[r²SCAN] HoCoC (space group P42/mmc) (remark: 4f moments left out): net magnetization = 0.00 μB/atom
[r²SCAN] Fe3ZnSb8 (space group P2/m): net magnetization = 0.06 μB/atom
[r2SCAN+rVV10] Rb3Bi2I6Br3 (space group P-3m1): net magnetization = 0.00 μB/atom
[r²SCAN] cesium chlorochromate (CsCrO3Cl) (space group #14): net magnetization = 0.00 μB/atom
[r²SCAN] cesium hexafluorostannate (Cs2SnF6) (space group #164): net magnetization = 0.00 μB/atom
[r2SCAN+rVV10] Ti3Hf2Ge4 (space group #14): net magnetization = 0.00 μB/atom
[r²SCAN] Ga6Cu6Y (space group #71): net magnetization = 0.00 μB/atom
[HSE] perovskite strontium tantalum oxynitride: net magnetization = 0.00 μB/atom